compound  space group  functional  result
Zn8Se2Te5S  Pm, No. 6  DFT-PBE  theoretical density 5.273 g/cm^3; average nearest-neighbour interatomic distance 2.520 Å; lattice parameter a 7.310 Å; cell length b 4.227 Å; cell length c 13.99 Å; ∠(a, c) of the conventional cell 100.1 deg
In4SbPAs2  Pm  DFT-PBEsol  theoretical density 5.443 g/cm^3; average nearest-neighbour interatomic distance 2.621 Å; average distance from P to its 4 nearest neighbors 2.593 Å; average distance from Sb to its 4 nearest neighbors 2.759 Å